DFT results

DFT-r2SCAN run on Li2ZnRhF8 (space group Cmmm) finished: net spin moment = 0.08 μB per atom
DFT-r2SCAN run on Hf3WFe8 (space group R3m) (remark: metallic, and in good metals electrons carry most of the heat) finished: B/G = 1.70, speed of sound (longitudinal) = 5.15 km/s, speed of sound (transverse waves) = 2.96 km/s, Debye velocity = 3.28 km/s, Debye temperature = 405 K, κ_min = 1.1 W/m·K
r2SCAN+U run on LiLa2FeO6 (space group R-3) finished: in-plane (ab) electron effective mass = 2.9 m₀, m_e*[001] = 2.0 m₀
DFT-r2SCAN run on Nb3V2Si3 (space group P6_3/mcm) finished: calculated E_gap = 0.00 eV
DFT-r2SCAN run on Hf2Cr2C3 (space group C2/m) finished: elastic constant C44 = 145 GPa, elastic constant C55 = 125 GPa, elastic constant C66 = 184 GPa, elastic constant C15 = 5.7 GPa, elastic constant C25 = -42.5 GPa, elastic constant C35 = 11.2 GPa
DFT-r2SCAN run on copper(III) fluoride (CuF3) (space group R-3c) finished: bulk modulus = 50 GPa
DFT-r2SCAN run on ScSnF7 (space group P2_1/c) finished: shortest Sn–F bond length = 1.95 Å, shortest Sc–F bond length = 2.02 Å
r2SCAN+rVV10 run on 2H-molybdenum disulfide (space group P6_3/mmc) finished: pressure derivative of the band gap = -99.3 meV/GPa, calculated volumetric deformation potential of the energy gap = 3.99 eV, calculated dE_g^dir/d ln V = -0.66 eV, modulus of hydrostatic compression = 40.2 GPa [lab value: bulk modulus 53.4 GPa; MoS2 (phase not stated): pressure slope of the gap 30 meV/GPa (monolayer, 298 K, CVD-grown, on substrate, direct, photoluminescence)]